1. tetragonal MgZn2O3 (I-4m2): PBEsol on HSE06 bands with spin–orbit coupling one-third of the trace of the electron mobility tensor at room temperature 211.3 cm² V⁻¹ s⁻¹, ab-plane electron mobility μe at room temperature 210.2 cm² V⁻¹ s⁻¹, μe,∥c (300 K) 213.5 cm² V⁻¹ s⁻¹, electron mobility along the stress direction at room temperature 213.5 cm² V⁻¹ s⁻¹, electron mobility μe at room temperature averaged over directions normal to the stress axis 210.2 cm² V⁻¹ s⁻¹
2. hexagonal ordered Mg0.5Zn0.5O (P-6m2): PBEsol on HSE06 bands with spin–orbit coupling one-third of the trace of the electron mobility tensor at room temperature 218.5 cm² V⁻¹ s⁻¹, ab-plane electron mobility μe at room temperature 229.3 cm² V⁻¹ s⁻¹, μe,∥c (300 K) 196.9 cm² V⁻¹ s⁻¹, electron mobility along the stress direction at room temperature 229.3 cm² V⁻¹ s⁻¹, electron mobility μe at room temperature averaged over directions normal to the stress axis 213.1 cm² V⁻¹ s⁻¹
3. zinc-blende aluminum monophosphide (F-43m), -1.5% isotropic strain within the (001) plane: PBEsol on HSE06 bands with spin–orbit coupling one-third of the trace of the electron mobility tensor at room temperature 608.4 cm² V⁻¹ s⁻¹, mean mobility of electrons parallel to the strained plane at room temperature 530.4 cm² V⁻¹ s⁻¹, out-of-plane electron mobility at room temperature under in-plane strain 764.2 cm² V⁻¹ s⁻¹, μh (300 K, directional average) 152.0 cm² V⁻¹ s⁻¹, μh (strain-plane average, 300 K) 159.4 cm² V⁻¹ s⁻¹, p-type carrier mobility at room temperature, perpendicular to the plane of applied strain 137.1 cm² V⁻¹ s⁻¹; vs measured: unstrained AlP (zincblende, F-43m): electron mobility 80 cm²/(V s) (300 K, high-purity)
4. trigonal BeZnSeTe (P3m1), -1.5% isotropic strain within the (0001) plane: PBEsol on HSE06 bands with spin–orbit coupling one-third of the trace of the electron mobility tensor at room temperature 872.5 cm² V⁻¹ s⁻¹, mean mobility of electrons parallel to the strained plane at room temperature 835.0 cm² V⁻¹ s⁻¹, out-of-plane electron mobility at room temperature under in-plane strain 947.6 cm² V⁻¹ s⁻¹, μh (300 K, directional average) 245.3 cm² V⁻¹ s⁻¹, μh (strain-plane average, 300 K) 318.1 cm² V⁻¹ s⁻¹, p-type carrier mobility at room temperature, perpendicular to the plane of applied strain 99.75 cm² V⁻¹ s⁻¹